Simulation summary

HSE06 ΔSCF on r²SCAN geometries predicts that an In atom (neighbours O at 2.02, 2.07, 2.17, 2.18 and 2.24 Å; nearest metal Ga at 3.08 Å; 3.07 Å from the defect) at an O vacancy (charge +2; the missing O was bonded to 1 In and 2 Ga; nearest metals Ga at 2.4 Å, In at 2.5 Å, Ga at 2.5 Å, In at 3.1 Å and Ga at 3.6 Å) in amorphous In-Ga oxide (In:Ga = 1:2) (remark: not checked against measurements; a learned potential made the glass; includes a lasting rearrangement of the glass; without the cell's charged background, about 0.2 eV higher per unit of positive charge) has an E_B(In 3d) − ⟨E_B(In 3d, defect-free film)⟩ of 0.04 eV.
HSE06 ΔSCF on r²SCAN geometries gives an In atom (neighbours O at 2.11, 2.16, 2.19 and 2.24 Å; H at 1.78 Å; nearest metal In at 3.17 Å; 1.78 Å from the defect) at an O vacancy holding two H (charge +2; as one H on metal and a hydroxyl; the missing O was bonded to 3 In; nearest metals In at 2.0 Å, In at 2.3 Å, In at 2.7 Å, Zn at 2.8 Å and In at 3.5 Å) in a-InZnO (In:Zn = 5:1) (remark: not checked against measurements; a learned potential made the glass; without the cell's charged background, about 0.2 eV higher per unit of positive charge) an E_B(In 3d) − ⟨E_B(In 3d, defect-free film)⟩ of 0.35 eV.
HSE06 ΔSCF on r²SCAN geometries predicts that an In atom (neighbours O at 2.03, 2.15, 2.19 and 2.25 Å; H at 1.78 Å; nearest metal Zn at 3.00 Å; 1.78 Å from the defect) at an O vacancy holding two H (charge 0; as two H on metals; the missing O was bonded to 1 In, 1 Ga and 2 Zn; nearest metals Ga at 1.8 Å, Zn at 2.1 Å, In at 2.4 Å, Zn at 2.6 Å and Ga at 3.3 Å) in amorphous multicomponent oxide with In, Ga and Zn cations in a mole ratio of 1:1:4 (remark: not checked against measurements; a learned potential made the glass) has an E_B(In 3d) − ⟨E_B(In 3d, defect-free film)⟩ of 0.15 eV.
r²SCAN ΔSCF gives an In atom (with a share of the trapped electrons; neighbours O at 2.09, 2.13 and 2.20 Å; nearest metal In at 2.93 Å; 4.35 Å from the defect) at an O vacancy holding one H (charge -1; as H on metal; the missing O was bonded to 2 In and 1 Ga; nearest metals Ga at 1.9 Å, In at 2.3 Å, In at 2.3 Å, In at 3.3 Å and In at 3.5 Å) in amorphous multicomponent oxide with In, Ga and Zn cations in a mole ratio of 3:2:1 (remark: not checked against measurements; a learned potential made the glass; it may ionize in a larger cell; metals trap two of the electrons, and in HSE06 such forms are almost never as stable as charge +1; without the cell's charged background, about 0.2 eV higher per unit of positive charge) an E_B(In 3d) − ⟨E_B(In 3d, defect-free film)⟩ of -0.80 eV.
LAK ΔSCF on r²SCAN geometries gives an In atom (neighbours O at 2.19, 2.21, 2.21, 2.22 and 2.23 Å; H at 1.78 Å; nearest metal In at 3.11 Å; 1.78 Å from the defect) at an O vacancy with one H 3.6 Å away (charge -1; as H on metal; the missing O was bonded to 3 In and 1 Ga; the metals nearest to the vacant site are Ga at 1.3 Å, In at 1.7 Å, In at 2.6 Å, In at 2.6 Å and In at 3.7 Å) in amorphous In-Ga oxide (In:Ga = 3:1) (remark: not checked against measurements; a learned potential made the glass; metals trap two of the electrons, and in HSE06 such forms are almost never as stable as charge +1; without the cell's charged background, about 0.2 eV higher per unit of positive charge) an E_B(In 3d) − ⟨E_B(In 3d, defect-free film)⟩ of -0.04 eV.
LAK ΔSCF on r²SCAN geometries predicts that an In atom (with a share of the trapped electrons; neighbours O at 2.09, 2.12, 2.27 and 2.38 Å; nearest metal In at 3.05 Å; 1.94 Å from the defect) at an O vacancy holding one H (charge -1; as H on metal; the missing O was bonded to 4 In; nearest metals In at 1.9 Å, In at 2.2 Å, In at 2.4 Å, In at 2.4 Å and In at 3.4 Å) in amorphous In2O3 (remark: not checked against measurements; a learned potential made the glass; it may ionize in a larger cell; metals trap two of the electrons, and in HSE06 such forms are almost never as stable as charge +1; includes a lasting rearrangement of the glass; without the cell's charged background, about 0.2 eV higher per unit of positive charge) has an E_B(In 3d) − ⟨E_B(In 3d, defect-free film)⟩ of -0.81 eV.
HSE06 ΔSCF on r²SCAN geometries predicts that an In atom (neighbours O at 2.11, 2.13, 2.17, 2.17, 2.21 and 2.24 Å; nearest metal Ga at 2.92 Å) in amorphous multicomponent oxide with In, Ga and Zn cations in a mole ratio of 2:1:3 (pristine structure from quench run 3) (remark: not checked against measurements; a learned potential made the glass) has an E_B(In 3d) − ⟨E_B(In 3d, defect-free film)⟩ of -0.09 eV.
r²SCAN ΔSCF predicts that an In atom (with a share of the trapped electrons; neighbours O at 2.12, 2.21 and 2.28 Å; nearest metal In at 3.28 Å; 3.05 Å from the defect) at an O vacancy holding one H (charge -1; as H on metal; the missing O was bonded to 2 In and 1 Ga; nearest metals Ga at 1.9 Å, In at 2.2 Å, In at 2.3 Å, In at 3.0 Å and In at 3.6 Å) in a-InGaO (In:Ga = 2:1) (remark: not checked against measurements; a learned potential made the glass; it may ionize in a larger cell; metals trap two of the electrons, and in HSE06 such forms are almost never as stable as charge +1; includes a lasting rearrangement of the glass; without the cell's charged background, about 0.2 eV higher per unit of positive charge) has an E_B(In 3d) − ⟨E_B(In 3d, defect-free film)⟩ of -0.61 eV.
r²SCAN ΔSCF on HSE06 geometries gives an added In atom (bonded to 5 O at 2.02 to 2.32 Å; 2.1 Å into the amorphous Al2O3 from the interface) at In on Al's site (charge 0; 2.1 Å into the amorphous Al2O3 from the interface) in a stack of amorphous Al₂O₃ on an amorphous InGaZn₄O₇ substrate (remark: atoms' shifts narrowly missed their lab check; one small model of the interface; includes this model's interface dipole) an In 3d CLS vs. mean BE inside defect-free a-InGaZn₄O₇ of 0.33 eV.
r²SCAN ΔSCF predicts that an In atom (neighbours O at 2.05, 2.08, 2.13, 2.22, 2.33 and 2.40 Å; nearest metal Ga at 3.06 Å) in amorphous multicomponent oxide with In, Ga and Zn cations in a mole ratio of 1:4:1 (pristine structure from quench run 5) (remark: not checked against measurements; a learned potential made the glass) has an E_B(In 3d) − ⟨E_B(In 3d, defect-free film)⟩ of 0.12 eV.
LAK ΔSCF on r²SCAN geometries predicts that an In atom (neighbours O at 2.10, 2.12, 2.13, 2.13 and 2.20 Å; nearest metal Ga at 2.95 Å; 2.36 Å from the defect) at an O vacancy (charge +2; the missing O was bonded to 1 In and 2 Ga; nearest metals Ga at 1.9 Å, Ga at 2.1 Å, In at 2.4 Å, In at 3.4 Å and In at 3.6 Å) in a-InGaO (In:Ga = 1:1) (remark: not checked against measurements; a learned potential made the glass; without the cell's charged background, about 0.2 eV higher per unit of positive charge) has an E_B(In 3d) − ⟨E_B(In 3d, defect-free film)⟩ of 0.62 eV.
HSE06 ΔSCF on r²SCAN geometries gives an In atom (with a share of the trapped electrons; neighbours O at 2.16, 2.18, 2.23, 2.24 and 2.25 Å; nearest metal Zn at 2.92 Å; 1.94 Å from the defect) at an O vacancy with one H 3.4 Å away (charge -1; as H on metal; the missing O was bonded to 3 In and 1 Zn; the metals nearest to the vacant site are Zn at 1.6 Å, In at 1.9 Å, In at 1.9 Å, In at 2.8 Å and In at 3.4 Å) in amorphous In-Zn oxide (In:Zn = 1:1) (remark: not checked against measurements; a learned potential made the glass; it may ionize in a larger cell; metals trap two of the electrons, and in HSE06 such forms are almost never as stable as charge +1; without the cell's charged background, about 0.2 eV higher per unit of positive charge) an E_B(In 3d) − ⟨E_B(In 3d, defect-free film)⟩ of -0.82 eV.
HSE06 ΔSCF on r²SCAN geometries predicts that a complex of an In substitutional on Hf and an In substitutional on Hf (InHf–InHf) in monoclinic hafnium oxide [P2₁/c] (charge 0, atom: In with 7 O at 2.09 to 2.42 Å, part of the defect) (remark: such values missed their lab check, which had only other elements) has an In 3d core-level binding energy shift relative to substitutional In on the Hf site in charge state -1 of 0.62 eV.
r²SCAN ΔSCF on HSE06 geometries predicts that an In atom (bonded to 1 O at 2.07 Å and 2 P at 2.46 to 2.55 Å; 0.0 Å from the defect's centre; 0.9 Å into the InP from the interface) at an In dangling bond (backed by two P and one O) (charge +1; 0.9 Å into the InP from the interface) in a stack of In-terminated InP(001)/Al₂O₃ heterostructure (remark: atoms' shifts narrowly missed their lab check; one small model of the interface; includes a wider rearrangement of the stack) has a shift in the indium 3d core-electron binding energy from its mean inside the pristine InP of 0.97 eV.
HSE06 ΔSCF on r²SCAN geometries predicts that an In atom (neighbours O at 2.06, 2.09, 2.20, 2.25, 2.30 and 2.31 Å; nearest metal Zn at 2.85 Å) in a-InZnO (In:Zn = 1:5) (pristine structure from quench run 3) (remark: not checked against measurements; a learned potential made the glass) has an E_B(In 3d) − ⟨E_B(In 3d, defect-free film)⟩ of -0.36 eV.
HSE06 ΔSCF on r²SCAN geometries predicts that an In atom (neighbours O at 2.05, 2.09, 2.10, 2.14 and 2.40 Å; nearest metal Zn at 2.95 Å; 3.5 Å from the defect) at interstitial H (charge +1; as a hydroxyl; nearest metals Zn at 2.4 Å, In at 2.6 Å, In at 2.8 Å, In at 2.8 Å and In at 3.4 Å) in a-InZnO (In:Zn = 2:1) (remark: not checked against measurements; a learned potential made the glass; includes a lasting rearrangement of the glass; without the cell's charged background, about 0.2 eV higher per unit of positive charge) has an E_B(In 3d) − ⟨E_B(In 3d, defect-free film)⟩ of 0.20 eV.
HSE06 ΔSCF on r²SCAN geometries predicts that an In atom (with a share of the trapped electrons; neighbours O at 2.14, 2.15 and 2.26 Å; nearest metal In at 2.85 Å; 2.05 Å from the defect) at an O vacancy (charge 0; the missing O was bonded to 3 In and 1 Zn; nearest metals In at 2.1 Å, In at 2.1 Å, Zn at 2.6 Å, In at 2.9 Å and Zn at 3.7 Å) in amorphous multicomponent oxide with In, Ga and Zn cations in a mole ratio of 10:1:1 (remark: not checked against measurements; a learned potential made the glass) has an E_B(In 3d) − ⟨E_B(In 3d, defect-free film)⟩ of 0.00 eV.
LAK ΔSCF on r²SCAN geometries gives an In atom (with a share of the trapped electrons; neighbours O at 2.09, 2.24, 2.32, 2.36 and 2.43 Å; nearest metal Ga at 2.66 Å; 1.85 Å from the defect) at an O vacancy (charge 0; the missing O was bonded to 2 In and 2 Ga; nearest metals Ga at 1.6 Å, In at 1.8 Å, In at 2.5 Å, Ga at 2.8 Å and Zn at 2.9 Å) in amorphous multicomponent oxide with In, Ga and Zn cations in a mole ratio of 2:3:1 (remark: not checked against measurements; a learned potential made the glass) an E_B(In 3d) − ⟨E_B(In 3d, defect-free film)⟩ of -0.04 eV.
HSE06 ΔSCF gives an In atom (bonded to 5 O at 2.07 to 2.18 Å; 2.6 Å from the defect's centre; 2.4 Å into the amorphous In2O3 from the interface) at an O vacancy (charge +2; at the interface) in a stack of amorphous HfO₂ on an amorphous In₂O₃ substrate (remark: atoms' shifts narrowly missed their lab check; one small model of the interface; includes a wider rearrangement of the stack) an In 3d CLS vs. mean BE inside defect-free a-In₂O₃ of -0.09 eV.
PBEsol ΔSCF on HSE06 geometries predicts that an In atom (bonded to 5 O at 2.07 to 2.44 Å; 5.2 Å from the defect's centre; 0.6 Å into the amorphous Al2O3 from the interface) at an O vacancy with added H (charge +3; 0.9 Å into the amorphous In3GaZn2O8 from the interface) in a stack of amorphous Al₂O₃ on an amorphous In₃GaZn₂O₈ substrate (remark: atoms' shifts narrowly missed their lab check; one small model of the interface; includes a wider rearrangement of the stack; atoms move off their sites; the passivant doesn't stay bonded at the defect; a final state kept from drawing electrons into an empty level) has a ΔBE (In 3d, same atom, with defect minus without) of 0.91 eV, an initial-state component of the In 3d CLS vs. the same atom in the defect-free cell of 0.94 eV and a ΔE_B^final(In 3d), screening term only, vs. the same atom without the defect of -0.03 eV.
PBEsol ΔSCF on r²SCAN geometries gives a complex of substitutional Bi and substitutional In (BiGe–InGe) in germanium-I (at the measured lattice, charge 0, atom: In with 3 Ge at 2.53 to 2.54 Å and 1 Bi at 2.81 Å, part of the defect) (remark: such values missed their lab check, which had only other elements; one k-point can split like atoms by about 0.3 eV) an In 3d core-level binding energy shift relative to substitutional In on the Ge site in charge state -1 of 0.41 eV.
r²SCAN ΔSCF gives an In atom (with a share of the trapped electrons; neighbours O at 2.09, 2.11 and 2.15 Å; nearest metal In at 2.85 Å; 3.78 Å from the defect) at interstitial H (charge -1; as a hydroxyl; nearest metals Ga at 2.4 Å, In at 2.7 Å, In at 2.7 Å, In at 2.9 Å and In at 3.1 Å) in amorphous multicomponent oxide with In, Ga and Zn cations in a mole ratio of 4:1:1 (remark: not checked against measurements; a learned potential made the glass; metals trap two of the electrons, and in HSE06 such forms are almost never as stable as charge +1; includes a lasting rearrangement of the glass; without the cell's charged background, about 0.2 eV higher per unit of positive charge) an E_B(In 3d) − ⟨E_B(In 3d, defect-free film)⟩ of 0.50 eV.
LAK ΔSCF on r²SCAN geometries predicts that a metal with a share of the trapped electrons at interstitial H (charge -1; with two electrons trapped on metals) in amorphous In-Ga-Zn oxide (In:Ga:Zn = 5:1:6) (remark: not checked against measurements; a learned potential made the glass; without the cell's charged background, about 0.2 eV higher per unit of positive charge; most sites may ionize in a larger cell; some sites aren't minima in HSE06; most sites include a lasting rearrangement of the glass; most sites are probably less stable than at charge +1) has a site-averaged In 3d CLS (34 In sites, site BE minus mean In BE in the defect-free film) of -0.45 eV, an In 3d CLS (min. of 34 In sites, site BE minus average In BE in the defect-free film) of -0.79 eV, a ΔBE(In 3d) relative to the In mean in the defect-free film (max of 34 In sites) of -0.10 eV, a site-averaged In 3d CLS in 3-fold oxygen coordination (13 sites, site BE minus mean In BE in the defect-free film) of -0.43 eV, a site-averaged In 3d CLS in 4-fold oxygen coordination (15 sites, site BE minus mean In BE in the defect-free film) of -0.43 eV and a site-averaged In 3d CLS in 5-fold oxygen coordination (6 sites, site BE minus mean In BE in the defect-free film) of -0.53 eV.
r²SCAN ΔSCF predicts that an In atom (with a share of the trapped electrons; neighbours O at 2.16, 2.29, 2.31, 2.32 and 2.43 Å; nearest metal In at 2.92 Å; 1.91 Å from the defect) at an O vacancy holding one H (charge -1; as H on metal; the missing O was bonded to 4 In; nearest metals In at 1.8 Å, In at 1.9 Å, In at 2.1 Å, In at 2.8 Å and Ga at 3.7 Å) in amorphous multicomponent oxide with In, Ga and Zn cations in a mole ratio of 5:1:3 (remark: not checked against measurements; a learned potential made the glass; it may ionize in a larger cell; metals trap two of the electrons, and in HSE06 such forms are almost never as stable as charge +1; without the cell's charged background, about 0.2 eV higher per unit of positive charge) has an E_B(In 3d) − ⟨E_B(In 3d, defect-free film)⟩ of -0.39 eV.
LAK ΔSCF on r²SCAN geometries gives an In atom (neighbours O at 2.11, 2.14, 2.14, 2.16, 2.17 and 2.35 Å; nearest metal Ga at 3.10 Å) in amorphous In-Ga oxide (In:Ga = 1:5) (defect-free, quenched sample 4) (remark: not checked against measurements; a learned potential made the glass) an E_B(In 3d) − ⟨E_B(In 3d, defect-free film)⟩ of -0.51 eV.
HSE06 ΔSCF on r²SCAN geometries predicts that an In atom (with a share of the trapped electrons; neighbours O at 2.07, 2.22 and 2.28 Å; nearest metal Zn at 3.05 Å; 2.08 Å from the defect) at an O vacancy holding one H (charge -1; as H on metal; the missing O was bonded to 3 In and 1 Zn; nearest metals In at 2.1 Å, In at 2.1 Å, In at 2.4 Å, Zn at 2.4 Å and Zn at 3.0 Å) in a-InGaZnO₄ (remark: not checked against measurements; a learned potential made the glass; it may ionize in a larger cell; metals trap two of the electrons, and in HSE06 such forms are almost never as stable as charge +1; without the cell's charged background, about 0.2 eV higher per unit of positive charge) has an E_B(In 3d) − ⟨E_B(In 3d, defect-free film)⟩ of -1.25 eV.
PBEsol ΔSCF on HSE06 geometries gives an In atom (bonded to 5 O at 2.03 to 2.29 Å; 2.7 Å from the defect's centre; 1.3 Å into the amorphous InGaZnO4 from the interface) at an O vacancy (charge +2; 2.4 Å into the amorphous InGaZnO4 from the interface) in a stack of amorphous HfO2 on amorphous InGaZnO4 (remark: atoms' shifts narrowly missed their lab check; one small model of the interface; includes a wider rearrangement of the stack; atoms move off their sites) a ΔBE (In 3d, same atom, with defect minus without) of 0.48 eV, an initial-state component of the In 3d CLS vs. the same atom in the defect-free cell of 0.49 eV and a ΔE_B^final(In 3d), screening term only, vs. the same atom without the defect of -0.01 eV.
r²SCAN ΔSCF gives an In atom (neighbours O at 2.06, 2.13, 2.19, 2.22 and 2.22 Å; nearest metal Ga at 3.04 Å; 1.96 Å from the defect) at an O vacancy (charge +2; the missing O was bonded to 2 In, 1 Ga and 1 Zn; nearest metals In at 2.0 Å, Ga at 2.1 Å, In at 2.6 Å, Zn at 2.8 Å and Zn at 3.2 Å) in amorphous multicomponent oxide with In, Ga and Zn cations in a mole ratio of 3:1:2 (remark: not checked against measurements; a learned potential made the glass; includes a lasting rearrangement of the glass; without the cell's charged background, about 0.2 eV higher per unit of positive charge) an E_B(In 3d) − ⟨E_B(In 3d, defect-free film)⟩ of 0.35 eV.
HSE06 ΔSCF on r²SCAN geometries predicts that an In atom (neighbours O at 2.15, 2.18, 2.21, 2.23, 2.24 and 2.29 Å; nearest metal Zn at 3.14 Å; 2.35 Å from the defect) at interstitial H (charge +1; as a hydroxyl; nearest metals In at 2.4 Å, Zn at 2.5 Å, Zn at 2.6 Å, In at 2.6 Å and In at 2.6 Å) in amorphous multicomponent oxide with In, Ga and Zn cations in a mole ratio of 3:1:1 (remark: not checked against measurements; a learned potential made the glass; without the cell's charged background, about 0.2 eV higher per unit of positive charge) has an E_B(In 3d) − ⟨E_B(In 3d, defect-free film)⟩ of 0.29 eV.
PBEsol ΔSCF on HSE06 geometries predicts that an In atom (bonded to 5 O at 2.11 to 2.25 Å; 2.4 Å from the defect's centre; 0.1 Å into the amorphous In3GaZn2O8 from the interface) at an O vacancy (charge +2; 0.7 Å into the amorphous In3GaZn2O8 from the interface) in a stack of amorphous HfO₂ on an amorphous In₃GaZn₂O₈ substrate (remark: atoms' shifts narrowly missed their lab check; one small model of the interface; not converged with the cell's size) has a ΔBE (In 3d, same atom, with defect minus without) of 0.55 eV and an initial-state component of the In 3d CLS vs. the same atom in the defect-free cell of 0.59 eV.
LAK ΔSCF on r²SCAN geometries predicts that an In atom (with a share of the trapped electrons; neighbours O at 2.07, 2.18, 2.27 and 2.44 Å; nearest metal Ga at 2.59 Å; 2.16 Å from the defect) at an O vacancy holding one H (charge -1; as H on metal; the missing O was bonded to 1 In, 1 Ga and 2 Zn; nearest metals Zn at 1.9 Å, Zn at 2.0 Å, Ga at 2.0 Å, In at 2.2 Å and Zn at 2.8 Å) in amorphous multicomponent oxide with In, Ga and Zn cations in a mole ratio of 1:3:6 (remark: not checked against measurements; a learned potential made the glass; it may ionize in a larger cell; metals trap two of the electrons, and in HSE06 such forms are almost never as stable as charge +1; without the cell's charged background, about 0.2 eV higher per unit of positive charge) has an E_B(In 3d) − ⟨E_B(In 3d, defect-free film)⟩ of -0.66 eV.
r²SCAN ΔSCF on HSE06 geometries gives an In atom (bonded to 4 O at 2.04 to 2.11 Å; 1.4 Å from the defect's centre; at the interface) at an O vacancy with added 2 H (charge +2; 1.1 Å into the amorphous SiO2 from the interface) in a stack of a-SiO₂/a-InGaZnO₄ stack (model 2) (remark: atoms' shifts narrowly missed their lab check; one small model of the interface; a final state kept from drawing electrons into an empty level) an In 3d CLS vs. mean BE inside defect-free a-InGaZnO₄ of 1.69 eV.